Computed values

| Formula | Space group | System | Functional | Remark | Result |
|---|---|---|---|---|---|
| theta-Al2O3 | C2/m | V_Al-N_O, charge state -1, S = 1/2, at the Al site coordinated by 4 O (mean bond length 1.77 Å) and the O site coordinated by 3 Al (mean bond length 1.79 Å), approximately C1 symmetry | HSE06 hybrid DFT | this charge is never the stable one | net unpaired spin on all aluminum atoms combined 0.03 electrons; net unpaired spin on all nitrogen atoms combined 0.59 electrons; net unpaired spin on all oxygen atoms combined 0.38 electrons |
| wurtzite AlN | P63mc | B on Al's site next to Ga on Al's site, charge +1, spin 1/2, about C1 symmetry | HSE06 hybrid DFT | - | net unpaired spin on all aluminum atoms combined 0.01 electrons; net unpaired spin on all boron atoms combined 0.00 electrons; net unpaired spin on all gallium atoms combined 0.00 electrons; net unpaired spin on all nitrogen atoms combined 0.99 electrons |